When a neutral Si vacancy (site 2 of 2) in SrLaRu2Si2 (space group P4mm) (24-atom cell) is calculated with HSE06 hybrid DFT, the density of states within about 0.4 eV of the Fermi energy is 0.406 states/eV per atom. We ran r2SCAN meta-GGA on neutral antisite Sn on the Ca sublattice in Ca3CoIn3Sn2 (space group P-62m) (27-atom cell) and found that its density of states within about 0.4 eV of the Fermi energy is 0.330 states/eV per atom. We ran v2-sregTM on V substituting for Ge in Sc5Ge3 (space group P63/mcm) (1 in 12) and found that its density of states within about 0.4 eV of the Fermi energy is 0.739 states/eV per atom, its spin polarization P close to the Fermi level is -7.59 %, its M_tot per cell is 3.6 μ_B and its highest spin magnetic moment among all atomic sites is 2.192 μ_B. When a neutral Al self-interstitial in Sr3NiAl3Ge2 (space group P31m) (27-atom cell) is calculated with r2SCAN meta-GGA, the density of states within about 0.4 eV of the Fermi energy is 0.279 states/eV per atom. When Na substituting for Ta in TaMoN (space group P4/nmm) (1 in 8) is calculated with DFT (PBEsol), the density of states within about 0.4 eV of the Fermi energy is 0.336 states/eV per atom. We ran r²SCAN+rVV10 on Co2CuAl2 (space group R-3m) and found that its density of states within about 0.4 eV of the Fermi energy is 0.583 states/eV per atom, its spin polarization P close to the Fermi level is -39.73 % and its highest spin magnetic moment among all atomic sites is 1.599 μ_B. When a Pt-on-Sn substitution in ζ′-Au5Sn (12.5% Pt) is calculated with DFT (PBEsol) (remark: doubtful), the density of states within about 0.4 eV of the Fermi energy is 0.321 states/eV per atom. When Ti substituting for Y (site 2 of 3) in Y5Ge2O12 (space group C2/m) (1 in 10) is calculated with DFT (PBEsol), the density of states within about 0.4 eV of the Fermi energy is 0.539 states/eV per atom, the spin polarization P close to the Fermi level is -7.50 %, the M_tot per cell is 0.661 μ_B and the highest spin magnetic moment among all atomic sites is 0.059 μ_B. When neutral antisite vanadium on the W sublattice (14-fold site) in V4W5 (space group I4/mmm) (27-atom cell) is calculated with r²SCAN+SOC, the density of states within about 0.4 eV of the Fermi energy is 0.889 states/eV per atom. We ran r2SCAN meta-GGA on neutral antisite Mo on the Nb sublattice (site 1 of 2) in ordered Ta0.25Nb0.75Mo (space group Pmmm) (32-atom cell) and found that its density of states within about 0.4 eV of the Fermi energy is 0.652 states/eV per atom. When I substituting for Se in Sc2Se (space group P-3m1) (1 in 9) is calculated with HSE06 hybrid DFT, the density of states within about 0.4 eV of the Fermi energy is 0.839 states/eV per atom. We ran HSE06 hybrid DFT on a Zr-on-La substitution in La2Rh3AuSb4 (space group C222) (1 in 6) and found that its density of states within about 0.4 eV of the Fermi energy is 0.311 states/eV per atom. We ran DFT (PBEsol) on neutral antisite vanadium on the Pd sublattice (site 3 of 4) in YV2Pd9 (space group P4/mmm) (24-atom cell) and found that its density of states within about 0.4 eV of the Fermi energy is 0.887 states/eV per atom, its spin polarization P close to the Fermi level is 31.16 %, its M_tot per cell is 2.471 μ_B and its highest spin magnetic moment among all atomic sites is 1.255 μ_B. When La substituting for Sr (site 3 of 3) in Sr7Bi3O2 (space group I4/mmm) (1 in 14) is calculated with r2SCAN meta-GGA, the density of states within about 0.4 eV of the Fermi energy is 0.469 states/eV per atom. When TiPdIn (space group P63/mmc) is calculated with HSE06 hybrid DFT, the density of states within about 0.4 eV of the Fermi energy is 0.511 states/eV per atom. We ran DFT (PBEsol) on SrPd4Bi2 (space group I4/mcm) and found that its density of states within about 0.4 eV of the Fermi energy is 0.504 states/eV per atom. When Hf4NbMoC2N4 (space group P1) is calculated with r²SCAN+SOC, the density of states within about 0.4 eV of the Fermi energy is 0.349 states/eV per atom. We ran rev-vdW-DF2 on a Sn-on-Si substitution in W2Mo4C5Si (space group P3m1) (1 in 4) and found that its density of states within about 0.4 eV of the Fermi energy is 0.404 states/eV per atom. When a neutral Sb vacancy in PdSbSe (space group P213) (24-atom cell) is calculated with r2SCAN meta-GGA, the density of states within about 0.4 eV of the Fermi energy is 0.454 states/eV per atom. We ran BEEF-vdW on a neutral O interstitial in NbPt (space group P4/mmm) (32-atom cell) and found that its density of states within about 0.4 eV of the Fermi energy is 0.653 states/eV per atom. We ran r²SCAN+rVV10 on CaNb2Ru3 (space group P4/mmm) and found that its density of states within about 0.4 eV of the Fermi energy is 0.568 states/eV per atom. When HfZrC (space group P3m1) is calculated with mBEEF, the density of states within about 0.4 eV of the Fermi energy is 0.718 states/eV per atom. We ran r2SCAN meta-GGA on Bi substituting for Ti (site 1 of 2) in γ-Ti3O5 (space group C2/c) (1 in 12) and found that its density of states within about 0.4 eV of the Fermi energy is 0.458 states/eV per atom. We ran HISS on Pt substituting for Cu in LaCu2Zn2 (space group I4/mmm) (1 in 10) and found that its density of states within about 0.4 eV of the Fermi energy is 0.485 states/eV per atom.